| Compound | Symmetry | Theory | Remark | Mixing enthalpy (reference states: Al and In, both in space group P63/mmc) [meV atom⁻¹] |
|---|---|---|---|---|
| Al3In5 | Amm2 | vdW-DF-C09 | doubtful: the cell and its end members may not have kept one structure | 136.5 |
| AlIn3 | P63/mmc | vdW-DF-C09 | doubtful: the cell and its end members may not have kept one structure | 102.5 |